RbInO2 (R-3m, #166) / a calculation of effective masses (r2SCAN on HSE06's structure, without spin-orbit coupling) / mh* along the lightest direction 2.18 m_e / largest principal effective mass of holes 3.28 m_e / separation ΔE between the top valence band and the next lower band at the hole band edge 0.06 eV / closest approach in energy of the next band to the lowest conduction band in the vicinity of the CBM 2.83 eV / minimum splitting between the top two valence bands near the VBM 0.01 eV